| compound | symmetry | case | theory | result |
|---|---|---|---|---|
| YGe2TaO8 | I-4m2, No. 119 | neutral germanium vacancy (site 2 of 2), 36-atom host supercell | DFT-LDA | net spin moment of the cell 4 μB; largest spin moment on one atom 0.441 μB |
| ScSi2TaO8 | I-4, No. 82 | neutral native oxygen interstitial, 24 atoms per supercell, pure elements as reference | r2SCAN meta-GGA | defect formation energy 2.91 eV |